Calculated properties

| compound | system | theory | remark | Fermi contact term of the ¹H hyperfine interaction [MHz] | principal ¹H hyperfine coupling constant of least magnitude [MHz] | second-strongest principal hyperfine coupling to the hydrogen-1 nucleus [MHz] | A_max(¹H) (hyperfine principal value of largest magnitude) [MHz] |
|---|---|---|---|---|---|---|---|
| amorphous InGaZnO4 with a low mass density of 4.75 g cm⁻³ | H atom (neighbours Zn at 1.78 Å (which has 3 O); nearest O at 2.42 and 2.65 Å; H at 2.17 Å) with the most spin in its sphere at an O vacancy holding two H (charge +1; as two H on metals; the missing O was bonded to 1 In and 3 Zn; nearest metals Zn at 1.8 Å, In at 2.0 Å, Zn at 2.1 Å, Zn at 3.0 Å and Zn at 3.1 Å) | r²SCAN | a learned potential made the glass; the structure isn't a minimum in HSE06; this form is never the stable one in HSE06 | 1059 | 1056 | 1058 | 1062 |